Simulation summary

At the PBE0-D3(BJ)//ωB97X-D3(BJ) level, the gas-phase ion-pair formation e⁻ + Ru(cod)(CO)3 → Ru(CO)3⁻ + cod⁺ + e⁻ (cod: 1,5-cyclooctadiene) (remark: not checked against measurements) shows a thermochemical threshold Eth(0 K) of 9.02 eV.

At the r²SCAN+rVV10 level, antipolar orthorhombic (Pbca) Hf0.5Zr0.5O2 doped with 12.5 cat.% B, charge-compensated by oxygen vacancies on 3.12% of the O sites (zero stress, one Hf14Zr14B4O62 special quasirandom structure (SQS)) shows an average effective coordination number of O of 2.8 and a mean bond distance of O to its bonded neighbours of 1.977 Å.

According to ωB97M-V/C-PCM//B3LYP-D4, SiH(SiH3)2-F + OH⁻ (Si-F cleavage in water, cluster model of halogen-etched Si) (1 M etchant, 3 more waters treated explicitly, associative channel) (remark: this method missed its lab check; in ωB97M-V/SMD it lies below a neighboring minimum, so is no barrier from that side) has a G_rel of the 1st TS (Si–O formation with 2-fold H transfer, 25 °C, separated reactants as reference) of 31.1 kJ mol⁻¹.

At the B2GP-PLYP-D3(BJ)//ωB97X-D3(BJ) level, gaseous PtO3 (name: platinum trioxide) (remark: not checked against measurements) shows a vertical electron affinity (VEA) of 2.66 eV, an adiabatic electron affinity of 2.95 eV and a vertical photodetachment energy of the anion of 3.93 eV.